Crystal & Symmetry & System & Theory & Calculated Eg [eV] \\
\hline
Sc4Zr2Al2SiC & I4/mmm & - & hybrid DFT (HSE06) & 0.0 \\
La5Ga4Al & P4/mmm & (101) surface, 14.6 Å film & optB88-vdW & 0.0 \\
(11-20) Ga3Al2N2As3 surface & R3m, rhombohedral & 3.7-Å-thick slab & HSE03 & 2.7 \\
marcasite-type NiSe2 & Pnnm & (001) surface, 9.1 Å film & DFT (LDA) & 0.0 \\